Q: What does r2SCAN meta-GGA give for a neutral boron interstitial in Sr2Pd5P2 (P4/mmm, No. 123) (36-atom supercell, referenced to the pure elements)?
A: The E_form is 0.4 eV.

Task: estimate the r2SCAN meta-GGA result for CaLa2Ir (R-3m, No. 166).
Answer: ΘD (elastic) 137.9 K

Q: What does HSE06 hybrid DFT give for a substitutional chromium impurity at the germanium site in dinickel germanide (P63/mmc, No. 194) (25% Cr doping)?
A: The spin polarisation in the vicinity of the Fermi level is -11.70 % and the largest on-site spin moment is 3.197 Bohr magnetons.

Task: estimate the HSE06 hybrid DFT result for a substitutional germanium impurity at the tin site (site 4 of 4) in Ag9Cu3Sn4 (Pm, No. 6) (on 1 of 8 sublattice sites).
Answer: density of states within about 0.4 eV of the Fermi energy 0.246 states/eV per atom

Task: estimate the vdW-DF result for a neutral vacant chlorine site (2-fold site) in KAgCl3 (C2/c, No. 15) (30-atom simulation cell).
Answer: largest on-site spin moment 0.227 Bohr magnetons

Q: What does PET-OMat-S (machine-learned potential) give for a neutral Ga vacancy in Sr5Au2Ga (Fmmm) (32-atom cell, from the pure elements)?
A: The E_form is 1.1 eV.

Q: What does r2SCAN meta-GGA give for the (001) Hf2Sb surface (I4/mmm, No. 139) (d_slab = 14.2 Å)?
A: The density of states within about 0.2 eV of the Fermi energy is 1.088 states/eV per atom.

Task: estimate the DFT-LDA result for the (001) ZrNi4P2 surface (P42/mnm, No. 136) (d_slab = 3.5 Å).
Answer: density of states within about 0.2 eV of the Fermi energy 0.883 states/eV per atom

Task: estimate the r2SCAN meta-GGA result for a neutral vacant tin site in Ca3SnF2 (Cmcm, No. 63) (24-atom supercell, referenced to the pure elements).
Answer: E_form 4.0 eV

Task: estimate the HISS result for a neutral gallium-on-carbon antisite in Ti2GaC (R-3m, No. 166) (28-atom simulation cell).
Answer: density of states within about 0.4 eV of the Fermi energy 0.269 states/eV per atom

Q: What does HSE06 hybrid DFT give for a substitutional boron impurity at the carbon site (next to 3 C) in GeSiC3 (Imm2, No. 44) (on 1 of 30 sublattice sites)?
A: The density of states within about 0.4 eV of the Fermi energy is 0.066 states/eV per atom.

Task: estimate the r2SCAN meta-GGA result for BaAg2BSe4 (I-42m).
Answer: density of states within about 0.4 eV of the Fermi energy 0.338 states/eV per atom

Task: estimate the TASK result for SrFe2O6 (P-31m) (remark: not the ground state; doubtful).
Answer: average electron effective mass 3.56 mₑ

Task: estimate the DFT (PBEsol) result for a neutral vacant barium site in BaAlSnH (P3m1, No. 156) (36-atom supercell, referenced to the pure elements).
Answer: E_form 4.6 eV

Q: What does DFT (PBEsol) give for the (110) surface of VCo3Ga2 (P4/mmm) (11.4 Å film)?
A: The density of states within about 0.2 eV of the Fermi energy is 0.866 states/eV per atom.

Task: estimate the HSE06 hybrid DFT result for the (110) Au5Cu4Ge surface (P4/mmm, No. 123) (d_slab = 6.6 Å) (remark: doubtful: it includes the strain energy of another functional's geometry).
Answer: surface energy γ 0.9 J/m^2